DFT results

Task: estimate the VASP (PBEsol with hybrid band edges) result for MoSe$_2$–40% WSe$_2$ solid solution with 10^20.6 cm⁻³ Nb doping, grown at 1100 °C (anion share 0.65).
Answer: log10 of the p-type carrier density in 1/cm³ 20.60, acceptor ionisation energy 0.144 eV and chemical-potential supersaturation -0.133 eV

Q: What does r²SCAN, harmonic give for Ba3PbNd8Pd4O20 (Pnc2) (element: Pb)?
A: The lowest zone-center optical phonon frequency from r2SCAN (imaginary modes shown as negative) is -19 1/cm, the highest zone-centre mode frequency from r²SCAN, neglecting LO–TO splitting is 683 1/cm, the lowest phonon frequency at cell-doubling wave vectors from r2SCAN (negative values denote imaginary modes) is -14 1/cm, the frequency of the most unstable phonon mode from r2SCAN (negative, or 0 if all modes are stable) is -19 1/cm and the maximum phonon frequency (r2SCAN) is 683 1/cm.

Q: What does r2SCAN meta-GGA give for AcPd$_2$Ga$_2$ (I4/mmm)?
A: The density is 9.27 g cm⁻³, the formation energy with respect to competing phases is 33 meV/atom, the cohesive energy per atom is 4.30 eV atom⁻¹ and the density of states at the Fermi level is 0.75 per eV per atom.

Q: What does r2SCAN meta-GGA give for Mg$_2$Au (Pnma)?
A: The net magnetization is 0.00 μB/atom.

Task: estimate the r2SCAN meta-GGA result for BaBiO$_2$Cl (Cmcm).
Answer: formation energy from the elements -2.24 eV atom⁻¹

Task: estimate the r2SCAN meta-GGA result for NbGaB (Cmcm).
Answer: net magnetization 0.00 μB/atom

Q: What does r2SCAN meta-GGA give for pyrochlore scandium pyrosilicate (Fd-3m)?
A: The formation energy from the elements is -3.37 eV atom⁻¹.

Q: What does r2SCAN meta-GGA give for HfZr$_2$ (Cmcm)?
A: The volume per atom is 23.1 Å^3/atom.

Task: estimate the r²SCAN+rVV10 result for the (011) surface of indium antimonate (InSbO$_4$) (P2$_1$/c).
Answer: semilocal ionisation potential IP = E$_{vac}$ − E$_V$ 8.01 eV and χ (semilocal DFT) 6.62 eV

Task: estimate the r2SCAN meta-GGA result for Cs2Zn(CO3)2 (I-42d).
Answer: volume per atom 16.6 Å^3/atom

Q: What does r2SCAN meta-GGA give for RbGaMo2O8 (P-3m1)?
A: The formation energy from the elements is -2.17 eV atom⁻¹.

Q: What does r2SCAN meta-GGA give for MoB$_2$P$_4$ (P6$_3$mc)?
A: The B$_0$ is 161 GPa.